Calculated properties

## ScHfInN in P-6m2
DFT (PBEsol) results
resistivity at 300 K of a square wire 8 nm wide: 16.1 μΩ cm

## RbBaP in Pbcn
r2SCAN+rVV10 results
bulk modulus: 15 GPa

## DyMg2Rh3 in #164
r2SCAN meta-GGA results
density: 8.80 g/cm³
states at Fermi level: 0.444 per eV per atom

## LiZn2SnO4 in #121
PBEsol with the coupling to phonons results
Sommerfeld coefficient γ: 7.91 mJ/(mol K²)

## AgTe2 in #205, (2 0 1) slab
r2SCAN+rVV10 results
work function: 5.00 eV

## Ni2GeO4 in #227, temperature: 300
Boltzmann equation in PET-OMat, on a structure that the potential relaxed and DFT didn't results
share of the lattice thermal conductivity that is tunnelling between modes at 300 K by the Boltzmann equation in a learned potential: 1.78 %
share of the heat-carrying phonons' scattering that is by four-phonon collisions at 300 K by the Boltzmann equation in a learned potential: 2.9 %
free path beyond which half of the heat is carried at 300 K by the Boltzmann equation in a learned potential: 124.1 nm
lattice thermal conductivity along a at 300 K by the Boltzmann equation in a learned potential: 28.69 W/(m K)
lattice thermal conductivity along b at 300 K by the Boltzmann equation in a learned potential: 28.69 W/(m K)
lattice thermal conductivity along c at 300 K by the Boltzmann equation in a learned potential: 28.69 W/(m K)

## CuAlSi2As4 in #112
HSE06 hybrid DFT results
calculated least direct gap: 1.07 eV

## SnBi in #160
HSE06 hybrid DFT results
volume: 37.7 Å³/atom

## TaRu3C in Pm-3m
r2SCAN+rVV10 results
bulk modulus: 320 GPa

## NpWO6 in #148
r2SCAN+U results
volume: 14.4 Å³/atom

## BaNi9P5 in #194, (11-22) slab, nonmagnetic calculation
r2SCAN meta-GGA results
surface energy: 1.53 J/m2

## Rb2BrCl5 in #11, (0 1 1) slab
r2SCAN+rVV10 results
surface energy: 0.21 J/m2

## CuPS in #144
r2SCAN+rVV10 results
shear modulus: 46 GPa
Young's modulus: 118 GPa

## Cd2B9N9 in #10, wavelength: 633, thickness: 10
r2SCAN, for the best-conducting or the mean polarisation results
energy of the lowest plasmon for the best-conducting or the mean polarisation: 2.66 eV

## MgRhIn in #189
r2SCAN meta-GGA results
shear modulus: 38 GPa
Young's modulus: 103 GPa

## BaPtH3 in #139
r2SCAN+rVV10 results
bulk modulus: 53 GPa

## KZr5N6 in P-6m2
r2SCAN meta-GGA results
plasma energy in r2SCAN: 2.49 eV
resistivity at 300 K of a square wire 8 nm wide in r2SCAN: 111.5 μΩ cm
phonon-limited resistivity at 77 K by Ziman's formula in r2SCAN: 11.66 μΩ cm
Drude lifetime of the electrons at 300 K in r2SCAN: 5.9 fs
rise of the phonon-limited resistivity with temperature at 300 K in r2SCAN: 0.434 % per K
ratio of the highest to the lowest resistivity by direction: 36.56

## Ta6O in #15
r2SCAN, intrinsic part, bands filled at 300 K results
spin Hall conductivity in r2SCAN: -883 ħ/e S/cm
spin Hall conductivity in r2SCAN with the spin along its own flow: 401 ħ/e S/cm

## GePS in Pnma
r2SCAN meta-GGA results
shear modulus: 23 GPa
Young's modulus: 56 GPa

## TiO in #187
Meep, on r2SCAN+U results
wire-grid extinction ratio at 365 nm: 27.3 dB
wire-grid transmittance at 365 nm: 69 %

## P4Se3 in #160, temperature: 600, bands: hse06, doping: 21
Boltzmann transport at a constant relaxation time (r2SCAN's bands fitted to HSE06's, with spin-orbit coupling) results
Seebeck coefficient with 10²¹ electrons per cm³ at 600 K from the bands alone: -63 μV/K
conductivity mass with 10²¹ electrons per cm³ at 600 K: 1.40 mₑ
complexity factor with 10²¹ electrons per cm³ at 600 K: 0.7
peak power factor with electrons at 600 K for 10 fs: 12.6 μW/(cm K²)
peak power factor with electrons at 600 K for 10 fs along the best axis: 14.4 μW/(cm K²)
ratio of the best axis's peak power factor with electrons at 600 K to the worst axis's at that doping: 1.6

## Zn2SiO4 phase III
r2SCAN meta-GGA results
electronic permittivity by r2SCAN: 3.01

## SrV10O15 in Cmce
r2SCAN+U results
calculated Kane energy of the transition across the least direct gap: 0.00 eV
calculated height of the onset of absorption above the band gap: 0.05 eV
birefringence at 589 nm: 0.415
refractive index at 589 nm: 2.07

## LiHoSe2 in R-3m
r2SCAN+rVV10 results
density: 6.07 g/cm³
energy above competing phases: -66 meV/atom